Calculated properties

(221) WTc<sub>3</sub> surface (P4<sub>2</sub>/mmc) by r2SCAN -> work function 4.41 eV
TiPt2Zn (Fm-3m), (211) surface by r2SCAN -> work function 4.23 eV
CaW4C4 (I4/m), (120) surface by PBEsol -> work function 3.63 eV
(211) Co<sub>3</sub>Ni surface (Pm-3m) by r2SCAN -> work function 4.60 eV
(011) PtGa surface (Pnma) by r2SCAN -> work function 4.36 eV
(331) In<sub>8</sub>SnO<sub>8</sub> surface (Fm-3m) by r2SCAN -> work function 4.36 eV
(10-12) DyZrB<sub>4</sub> surface (P6/mmm) by r2SCAN -> work function 3.53 eV
(211) W<sub>3</sub>Al surface (Fm-3m) by r2SCAN -> work function 4.48 eV
(210) C15 LuCo<sub>2</sub> surface by r2SCAN -> work function 3.37 eV
(110) Sr<sub>4</sub>Ta<sub>3</sub>VO<sub>12</sub> surface (C2/m) by r2SCAN -> work function 3.22 eV
(0001) Ni<sub>4</sub>Be<sub>5</sub>Si<sub>2</sub> surface (P-3m1), no spin by PBEsol -> work function 4.69 eV
(112) Mg<sub>2</sub>Cu<sub>2</sub>SnGe surface (P-4m2) by r²SCAN+rVV10 -> work function 4.27 eV
(001) ZnSc<sub>12</sub>N<sub>13</sub> surface (I4/m) by r2SCAN -> work function 4.19 eV
(30-31) KAg<sub>3</sub>Au<sub>2</sub> surface (P6/mmm) by r2SCAN -> work function 3.59 eV
(100) TiPdPb surface (P-4) by r2SCAN -> work function 4.15 eV
(110) Ti<sub>3</sub>W surface (Fm-3m) by r2SCAN -> work function 4.19 eV
(331) CoGe<sub>2</sub> surface (Fm-3m), no spin by r2SCAN -> work function 4.74 eV
(001) Mo<sub>2</sub>O surface (I4<sub>1</sub>/amd) by r2SCAN -> work function 3.66 eV
(211) Os<sub>4</sub>AlSi<sub>3</sub> surface (Im-3m) by PBEsol -> work function 4.99 eV
Sr2LaO3 (Immm), (130) surface by r2SCAN -> work function 2.96 eV
Ti2GeN (P63/mmc), (10-12) surface by r2SCAN -> work function 3.59 eV
(110) V<sub>2</sub>H surface (C222) by PBEsol -> work function 4.40 eV
(10-11) VB<sub>3</sub> surface (R-3m) by r2SCAN -> work function 5.66 eV
(111) NdBiBr surface (P4/nmm) by r²SCAN+rVV10 -> work function 3.42 eV
(100) TiNb surface (Cmmm) by r2SCAN -> work function 3.44 eV
(201) CuPt<sub>3</sub>O<sub>4</sub> surface (Cmmm) by r²SCAN+rVV10 -> work function 5.53 eV
(0001) In<sub>3</sub>SnO<sub>6</sub> surface (R-3) by r2SCAN -> work function 4.02 eV
(30-31) Ag<sub>3</sub>Au<sub>2</sub>Sb surface (P-62m) by r²SCAN+rVV10 -> work function 4.43 eV
(310) anti-rutile Ti<sub>2</sub>N surface by r2SCAN -> work function 4.07 eV
(11-2) HgIn<sub>6</sub>Te<sub>4</sub> surface (P-1) by r²SCAN+rVV10 -> work function 4.10 eV
(01-18) Zr<sub>3</sub>N<sub>2</sub> surface (R-3m) by PBEsol -> work function 2.90 eV
(40-41) ZrTi<sub>3</sub> surface (P6/mmm) by r2SCAN -> work function 3.26 eV